Computed values

Within PET-OMAD-S (machine-learned potential), a (100) slab of ordered Zr0.5Ti0.5Si2 (Pmma, orthorhombic) (10.8 Å film) is found to have a specific surface energy of 1.73 J/m².

A (10-10) slab of V2Ru (P-3m1, trigonal) (10.9 Å film) was studied in MACE-MPA-0 (machine-learned potential), where its specific surface energy equals 2.78 J/m².

Within r2SCAN meta-GGA, the (101) surface of Nb5IrRh4 (P4/mmm) (5.6 Å film) is found to have a specific surface energy of 2.62 J/m².

A (11-20) slab of Sc4PtCu2Al (R-3m, rhombohedral) (11.5 Å film) was studied in r2SCAN meta-GGA, where its specific surface energy equals 1.40 J/m².

Within HSE06 hybrid DFT, a (110) slab of TiIrCoAl (P4mm, tetragonal) (8.5 Å film) (remark: doubtful: it includes the strain energy of another functional's geometry) is found to have a specific surface energy of 1.78 J/m².

Within MEAM (force field), a (110) slab of Ag2Cu7 (I4/mmm, tetragonal) (5.8 Å film) is found to have a specific surface energy of 1.17 J/m².

Within r2SCAN+SOC, a (100) slab of Ta4Nb4Mo (I4/mmm, tetragonal) (9.8 Å film) (remark: doubtful: it includes the strain energy of another functional's geometry) is found to have a specific surface energy of 2.67 J/m².

A (010) slab of Tl2PdClBr3 (Amm2, orthorhombic) (20.2 Å film) was studied in optB88-vdW (remark: doubtful: it includes the strain energy of another functional's geometry), where its specific surface energy equals 0.30 J/m².

Within MACE-MPA-0 (machine-learned potential), a (11-20) slab of ordered Ag3In0.5Al0.5 (R-3, rhombohedral) (7.6 Å film) is found to have a specific surface energy of 0.66 J/m².

Within vdW-DF3-opt1, a (100) slab of ScRuPtSn (I-4m2, tetragonal) (10.7 Å film) (remark: doubtful: it includes the strain energy of another functional's geometry) is found to have a specific surface energy of 1.81 J/m².

Within DFT (PBEsol), a (001) slab of Hf3TiIn (Cmcm, orthorhombic) (8.7 Å film) is found to have a specific surface energy of 1.77 J/m².

In experiments on Al (Fm-3m), the mean surface energy is 0.98 J/m². Within DFT (PBEsol), a (001) slab of fcc Al (12.0 Å film) is found to have a specific surface energy of 1.08 J/m².

A (110) slab of TiHfCN (P4/mmm, tetragonal) (11.0 Å film) was studied in r2SCAN meta-GGA, where its specific surface energy equals 1.64 J/m².

Within vdW-DF2, the (010) surface of La3Pt2NiZnSn2 (Amm2) (12.9 Å film) (remark: doubtful: it includes the strain energy of another functional's geometry) is found to have a specific surface energy of 0.77 J/m².

Within HSE06 hybrid DFT, the (100) surface of BaPtGa (P4/nmm) (6.9 Å film) (remark: doubtful: it includes the strain energy of another functional's geometry) is found to have a specific surface energy of 0.62 J/m².

A (110) slab of V8Au (I4/mmm, tetragonal) (6.3 Å film) was studied in HSE06 hybrid DFT (remark: doubtful: it includes the strain energy of another functional's geometry), where its specific surface energy equals 3.33 J/m².

A (001) slab of PtCu (I41/amd, tetragonal) (9.5 Å film) was studied in PET-OMat-S (machine-learned potential), where its specific surface energy equals 1.76 J/m².

A (100) slab of TaNi7As2 (I4/mmm, tetragonal) (3.7 Å film) was studied in SOGGA (remark: doubtful: it includes the strain energy of another functional's geometry), where its specific surface energy equals 2.01 J/m².

The (11-20) surface of TaFeGe (P63mc) (6.1 Å film) was studied in PET-OMat-S (machine-learned potential), where its specific surface energy equals 1.89 J/m².

A (110) slab of TaCu2Al (P4/mmm, tetragonal) (10.1 Å film) was studied in DFT-LDA (remark: doubtful: it includes the strain energy of another functional's geometry), where its specific surface energy equals 2.11 J/m².

A (110) slab of Sr2HgGe (Fm-3m, cubic) (13.6 Å film) was studied in r2SCAN meta-GGA, where its specific surface energy equals 0.64 J/m².

Within r2SCAN meta-GGA, a (100) slab of Pd2Au6Al (C2/m, monoclinic) (14.1 Å film) is found to have a specific surface energy of 1.03 J/m².

Within r2SCAN+D3(BJ)-ATM, the (110) surface of Na5H4F (C2/m) (9.5 Å film) is found to have a specific surface energy of 0.77 J/m².

Within r2SCAN+SOC, a (11-20) slab of Ti2TaMo3 (P3m1, trigonal) (4.5 Å film) (remark: doubtful: it includes the strain energy of another functional's geometry) is found to have a specific surface energy of 2.60 J/m².

A (110) slab of TiTaNbIr (F-43m, cubic) (8.9 Å film) was studied in BLYP (remark: doubtful: it includes the strain energy of another functional's geometry), where its specific surface energy equals 1.73 J/m².

A (11-20) slab of Mg3Ga (P-6m2, hexagonal) (7.9 Å film) was studied in r2SCAN meta-GGA, where its specific surface energy equals 0.69 J/m².

Within PET-OMat-S (machine-learned potential), a (001) slab of WCr (Imma, orthorhombic) (12.8 Å film) is found to have a specific surface energy of 3.13 J/m².

A (010) slab of Al2NP (Cm, monoclinic) (5.2 Å film) was studied in HISS (remark: doubtful: it includes the strain energy of another functional's geometry), where its specific surface energy equals 1.24 J/m².

A (100) slab of NpNi2Ge2 (I4/mmm, tetragonal) (8.0 Å film) was studied in MACE-MPA-0 (machine-learned potential) (remark: not the ground state), where its specific surface energy equals 1.43 J/m².

Within DFT (PBEsol), the (010) surface of La3Co2Ga3 (C2/m) (6.5 Å film) is found to have a specific surface energy of 1.38 J/m².

A (11-20) slab of BaPdNiGa (R3m, rhombohedral) (8.6 Å film) was studied in vdW-DF-cx (remark: doubtful: it includes the strain energy of another functional's geometry), where its specific surface energy equals 1.08 J/m².

Within MACE-MPA-0 (machine-learned potential), a (101) slab of Ti2Co2Pd (P4/mbm, tetragonal) (9.3 Å film) is found to have a specific surface energy of 2.15 J/m².